DFT results

We ran r²SCAN-L on ScZr5Co6 (Immm, no. 71) (nonmagnetic calculation) and found that its DOS near EF (about ±0.4 eV) is 1.054 states/eV per atom.
We ran OFR2 on Ti3MoAl2 (Cmmm, no. 65) (+3% (100) biaxial strain) and found that its DOS near EF (about ±0.4 eV) is 0.636 states/eV per atom.
When TaNb2MoS8 (P-6m2, no. 187) is calculated with rev-vdW-DF2, the DOS near EF (about ±0.4 eV) is 0.536 states/eV per atom.
We ran MS-B86bl on TiV2NbO8 (P2/m) and found that its DOS near EF (about ±0.4 eV) is 0.313 states/eV per atom, its degree of spin polarisation around EF is 96.19 % and its largest local magnetic moment (spin contribution) is 1.416 μB.
When FeCo3Pd (P1) (Cm order) is calculated with HSE06, the DOS near EF (about ±0.4 eV) is 0.341 states/eV per atom, the degree of spin polarisation around EF is -41.14 % and the largest local magnetic moment (spin contribution) is 3.313 μB.
When Mo2VSnSe8 (P3m1, no. 156) is calculated with rev-vdW-DF2, the DOS near EF (about ±0.4 eV) is 0.653 states/eV per atom, the degree of spin polarisation around EF is 14.02 % and the largest local magnetic moment (spin contribution) is 0.997 μB.
We ran PBEsol on NiAgCu12Ge2 (Imm2) (-3.6% biaxial strain in the (001) plane) and found that its DOS near EF (about ±0.4 eV) is 0.337 states/eV per atom, its strain energy is 25.06 meV/atom and its ⟨σ∥⟩ (tension positive) is -9.178 GPa.
When In2GaSb3 (C2/m) (C2/m order) is calculated with HSE12s, the DOS near EF (about ±0.4 eV) is 0.510 states/eV per atom.
We ran r2SCAN on Ta2Ag9Ni (I4/mmm, no. 139) (ordering with I4/mmm symmetry, 56% of pairs unlike) (remark: doubtful) and found that its DOS near EF (about ±0.4 eV) is 0.523 states/eV per atom and its E − E(P4/mmm ordering) is -176.2 meV/atom.
We ran PBEsol on VW3Se7Te (P3m1, no. 156) and found that its DOS near EF (about ±0.4 eV) is 0.192 states/eV per atom, its degree of spin polarisation around EF is -7.53 % and its largest local magnetic moment (spin contribution) is 0.978 μB.
We ran N12 on NiIn5 (I4/mcm, no. 140) (-0.75% (001) biaxial strain) and found that its DOS near EF (about ±0.4 eV) is 0.377 states/eV per atom.
We ran LDA on TiNi5 (P6_3/mmc, no. 194) and found that its DOS near EF (about ±0.4 eV) is 1.301 states/eV per atom.
We ran optB88-vdW on Zr2MnCu (Immm) (-1.5% biaxial strain in the (001) plane) and found that its DOS near EF (about ±0.4 eV) is 0.870 states/eV per atom.
When VPd5Te (P4/mmm, no. 123) (under uniaxial strain of +1.5% in the [001] direction, other dimensions fixed) is calculated with r2SCAN, the DOS near EF (about ±0.4 eV) is 0.728 states/eV per atom and the largest local magnetic moment (spin contribution) is 1.893 μB.
We ran r2SCAN on YMn3Ga9 (C2/m, no. 12) and found that its DOS near EF (about ±0.4 eV) is 0.427 states/eV per atom, its degree of spin polarisation around EF is -26.18 % and its largest local magnetic moment (spin contribution) is 3.255 μB.
We ran PBEsol on Zr8Au2GaPd (P422) (on the lattice of Zr8Cu2GaPd) and found that its DOS near EF (about ±0.4 eV) is 1.117 states/eV per atom.
We ran HISS on Ru4Rh2NiAl7 (C2/m, no. 12) and found that its DOS near EF (about ±0.4 eV) is 0.184 states/eV per atom.
When CoFe2Ni9 (P4/mmm, no. 123) is calculated with PBEsol, the DOS near EF (about ±0.4 eV) is 1.093 states/eV per atom, the degree of spin polarisation around EF is -66.34 % and the largest local magnetic moment (spin contribution) is 2.780 μB.
When Mo2TaVSe8 (Pmm2, no. 25) is calculated with LDA, the DOS near EF (about ±0.4 eV) is 0.592 states/eV per atom and the largest local magnetic moment (spin contribution) is 0.001 μB.
When In4Sn4Bi3Sb (P-43m) (at 1 GPa) is calculated with PBEsol (remark: doubtful), the DOS near EF (about ±0.4 eV) is 0.316 states/eV per atom.
When V2Ni5Pd5 (Pmmm, no. 47) (at the lattice parameters of Nb2Ni5Pd5) is calculated with LDA, the DOS near EF (about ±0.4 eV) is 1.239 states/eV per atom, the degree of spin polarisation around EF is 3.61 % and the largest local magnetic moment (spin contribution) is 0.204 μB.
When Ta3AgAu (Fmm2, no. 42) (I4mm site ordering) is calculated with TM, the DOS near EF (about ±0.4 eV) is 0.591 states/eV per atom.
When Cu9In2Ge (P4/mmm, no. 123) (+1% (110) biaxial strain) is calculated with r²SCAN+SOC, the DOS near EF (about ±0.4 eV) is 0.296 states/eV per atom, the strain energy is 1.888 meV/atom and the ⟨σ∥⟩ (tension positive) is 2.191 GPa.
We ran PBEsol on Pt3ZnSb2 (Cmcm, no. 63) (at the lattice parameters of Pt3BiSb2) and found that its DOS near EF (about ±0.4 eV) is 0.418 states/eV per atom.
When Os2Au5Si (Pbam, no. 55) (at the lattice parameters of Fe2Au5Si) is calculated with HSE06, the DOS near EF (about ±0.4 eV) is 0.437 states/eV per atom.
When ScB12 (Fm-3m) (at 1.5 GPa) is calculated with SCAN, the DOS near EF (about ±0.4 eV) is 0.077 states/eV per atom.
We ran r2SCAN on ordered Ba1.5Sr0.5NiSbO6 (P-4m2, no. 115) (remark: doubtful: a missing or small moment may come from starting with too little spin, or none) and found that its DOS near EF (about ±0.4 eV) is 0.177 states/eV per atom.
We ran r2SCAN on MgFePd6 (Cmcm, no. 63) and found that its DOS near EF (about ±0.4 eV) is 0.743 states/eV per atom, its degree of spin polarisation around EF is -31.12 %, its largest local magnetic moment (spin contribution) is 3.526 μB and its E − E(I4mm ordering) is 3.193 meV/atom.
When Ni2SnBi (P3m1, no. 156) is calculated with MGGAC, the DOS near EF (about ±0.4 eV) is 0.505 states/eV per atom.
We ran HSE06 on ordered Sr0.5Ca0.5Se2 (Cmmm, no. 65) and found that its DOS near EF (about ±0.4 eV) is 0.272 states/eV per atom.
When Ba5Ga5Cd (P-6m2, no. 187) is calculated with r2SCAN, the DOS near EF (about ±0.4 eV) is 0.588 states/eV per atom.
When Y2V2O7 (Fd-3m, no. 227) (+2.25% (111) biaxial strain) is calculated with vdW-DF2, the DOS near EF (about ±0.4 eV) is 0.425 states/eV per atom, the degree of spin polarisation around EF is 93.53 % and the largest local magnetic moment (spin contribution) is 0.997 μB.